Calculated properties

Within PET-OMat-S+D3(BJ) (machine-learned potential), InGaSe2 (space group R3m) (+3% biaxial strain in the (0001) plane) (remark: without LO-TO splitting) is found to have a top optical phonon of 248 cm-1.